First-principles data

Q: What does r2SCAN give for Sc₂In₂Al₃N₇ in #8?
A: The mean electron effective mass is 0.88 electron masses.

Q: What does PBEsol give for NaAlSn₂O₆ in #146?
A: The mean electron effective mass is 0.28 electron masses.

Q: What does PBEsol give for Cs2CuMnI6 in I4/mmm (remark: doubtful: the gap is so narrow that the bands may be inverted)?
A: The mean electron effective mass is 0.25 electron masses.

Task: estimate the PBEsol result for Ac₄O₄BrCl₃ in #107.
Answer: mean electron effective mass 0.51 electron masses

Task: estimate the HSE06 result for HfZrPt₂GaBi in #82.
Answer: mean electron effective mass 0.68 electron masses

Q: What does r2SCAN give for Ca₄Bi₄O₈IBrCl₂ in #8?
A: The mean electron effective mass is 0.71 electron masses.

Q: What does HISS give for Rb2PdF3Br in Amm2 (remark: doubtful)?
A: The mean electron effective mass is 1.42 electron masses.

Task: estimate the MS-B86bl result for Ga₃SiCPN₂ in #6.
Answer: mean electron effective mass 0.23 electron masses

Q: What does PBEsol give for Cd₆Se₅Te in #157?
A: The mean electron effective mass is 0.05 electron masses.

Task: estimate the r2SCAN+rVV10 result for Li₂ReI₆ in #162 (remark: not the ground state; doubtful).
Answer: mean electron effective mass 1.09 electron masses

Task: estimate the r2SCAN result for SrCaAuAsO₆ in #8 (remark: doubtful).
Answer: mean electron effective mass 3.20 electron masses

Task: estimate the mBEEF result for Li₂PtBr₆ in #162.
Answer: mean electron effective mass 2.06 electron masses

Q: What does HISS give for an isolated sheet of Mg₂Ga₂S₂Se₃ in #164 (2L)?
A: The mean electron effective mass is 0.15 electron masses.

Q: What does HSEsol give for CdIn2GeN4 in I-42m?
A: The mean electron effective mass is 0.12 electron masses.

Q: What does TPSS give for Na4InRh3Se8 in R-3m?
A: The mean electron effective mass is 0.32 electron masses.

Q: What does r2SCAN give for Li3AgCu2P2S8 in C2 (remark: doubtful)?
A: The mean electron effective mass is 1.20 electron masses.